{"compound": "MgGa2GeN4", "space_group": "I-42m", "method": "DFT (PBEsol)", "theoretical band gap [eV]": 2.09}
{"compound": "FrCuF3", "space_group": "I4/mcm", "system": "(100) surface, 6.6 Å film", "method": "r2SCAN meta-GGA", "surface energy [J/m²]": 0.24}
{"compound": "Ir2Co2NiAl5", "space_group": "P2/m", "method": "r2SCAN meta-GGA", "lattice constant a [Å]": 6.440, "lattice constant b [Å]": 2.896, "lattice constant c [Å]": 6.597, "density [g/cm³]": 9.397, "mean distance to the nearest neighbour [Å]": 2.491, "β of the conventional cell [°]": 91.67}
{"compound": "ThZrN2I2", "space_group": "P4mm", "method": "SevenNet-l3i5+D3(BJ) (machine-learned potential)", "energy of mixing from ThNI and ZrNI in the P4/nmm structure [meV/atom]": 21.89}
{"compound": "In2GeSTe2", "space_group": "P3m1, no. 156", "system": "neutral vacancy on the In sublattice (V_In) (next to 3 S and 3 Te), 24-atom host supercell, chemical potentials taken from the elemental phases", "method": "DFT (PBEsol)", "formation energy [eV]": 0.20}
{"compound": "NbN", "space_group": "P-62m", "system": "neutral N interstitial, 36-atom cell", "method": "DFT-LDA", "density of states within about 0.4 eV of the Fermi level [states/eV per atom]": 0.117}
{"compound": "Bi3Sr5O", "space_group": "Fmmm, no. 69", "system": "neutral vacancy on the Sr sublattice (V_Sr) (site 3 of 3), cell size N_atoms = 36", "method": "DFT (PBEsol)", "density of states within about 0.4 eV of the Fermi level [states/eV per atom]": 0.236}
{"compound": "Zn2SrP2", "space_group": "I4/mmm, no. 139", "system": "Ag-on-Zn substitution (Ag_Zn), 1 out of 10", "method": "r2SCAN+SOC", "substitution energy [eV]": 1.02}